Computed values

Formula & Space group & System & Functional & Remark & Result \\
\hline
AlCuRh₂ & P4/mmm & - & SevenNet-l3i5 (machine-learned potential) & without LO-TO splitting & maximum zone-center phonon frequency (no LO-TO splitting) 274 1/cm \\
Sc6AsP2Se3 & C2/m & - & PET-MAD-S 1.6 (machine-learned potential) & - & bulk elastic modulus 87 GPa \\
ordered Ga₀.₂₅Al₀.₇₅N & P4̄m2 & ε_biax = +2% in the (100) plane & GGA-PBEsol & - & strain energy per atom 11.31 meV atom⁻¹; average in-plane normal stress (+ tensile, − compressive) 8.417 GPa \\
ThTeF₂ & Pmmn & -0.8% strain applied along the [001] axis & r2SCAN meta-GGA & - & strain energy per atom 0.325 meV atom⁻¹; longitudinal stress in uniaxial tension (+) or compression (−) -0.667 GPa \\
PtGe2 & Fm-3m & on the lattice of PtSn2 & HSE12s+SOC & - & lowest q = 0 optical phonon frequency ν_opt (minus sign if imaginary) 86.17 1/cm \\
Au₃Hf₂ & P4/nmm & - & GGA-PBEsol & - & density of states within about 0.2 eV of the Fermi energy 0.356 states/eV per atom; isotropic shear modulus μ (Hill approximation) 63.79 GPa; Hill-averaged Young's modulus 170.0 GPa; elastic tensor component C11 206.5 GPa; elastic tensor component C12 162.4 GPa; elastic tensor component C13 127.8 GPa \\
ordered Cd₀.₇₅Zn₀.₂₅S₀.₁₂₅Se₀.₈₇₅ & P3m1 & - & MACE-MPA-0 (machine-learned potential) & - & atomic volume 28 A^3/atom \\
ZnSc₂GeO₆ & R3 & +1.8% [112̄0]/[11̄00] shear strain & r2SCAN meta-GGA & - & strain energy per atom 0.842 meV atom⁻¹; shear stress 1.389 GPa \\